First-principles data

Y5AlSi6O21 (C2)
functional: PBE0
density: 4.00 g/cm³
energy above competing phases: 25 meV/atom

AlCu$_{3}$O$_{6}$Sc$_{2}$ (R-3c, No. 167)
functional: HSE06 hybrid DFT
computed least direct gap: 3.76 eV

Li5BeVSiO8 (P-42m)
functional: r2SCAN meta-GGA
volume: 9.4 Å³ per atom

AsCu$_{3}$ (P6$_{3}$/mmc, No. 194)
functional: r²SCAN+rVV10
computed band gap: 0.00 eV

CuIn2AsTe2 (#119), (001) surface
functional: r²SCAN+rVV10
remark: may be polar
surface energy: 0.99 J/m²

Li2H4TeO6 (C2/m), scheme: MBD-FI, parts: layers
functional: HSE06 without dispersion (on r²SCAN+D4's structures)
exfoliation energy in HSE06 without a dispersion term: 36.8 meV/Å²

BrPrRb$_{2}$Te$_{2}$ (P-3m1, No. 164)
functional: r²SCAN+rVV10
remark: 4f moments left out
magnetic moment: 0.00 μB per atom

CsTa3MoSi8N16 (Pmm2)
functional: r2SCAN meta-GGA
remark: the magnetic order is undecided
largest atomic moment: 0.06 μB
magnetisation: 0.01 T
size of the spin polarisation at Fermi level: 18 %